DFT results

AuBaTeF (P4_2/ncm) was studied in r2SCAN+rVV10, where its volume equals 25.9 Å³ per atom. Within r²SCAN, Tl2GeTeO6 (R3) is found to have a bulk modulus of 30 GPa. HfSnP2O8 (C2) was studied in GGA-PBE, where its density equals 4.10 g/cm³, its energy above competing phases equals 8 meV/atom and its cohesive energy equals 5.89 eV/atom. Tl3BrF2 (P4mm) was studied in HSEsol, where its calculated least direct gap equals 3.18 eV, its density equals 7.62 g/cm³ and its energy above competing phases equals 33 meV/atom. Within r²SCAN, Zn2Mn2KAs3 (R-3m) is found to have a formation energy of -0.49 eV per atom. Within r²SCAN, Li2Pd2Sn (R3m) is found to have a volume of 15.4 Å³ per atom. TiOF2 (titanium oxydifluoride) (R-3) was studied in GGA-PBEsol, where its formation energy equals -3.28 eV per atom. FeCr3S6 (P-1) was studied in r²SCAN, where its formation energy equals -0.90 eV per atom.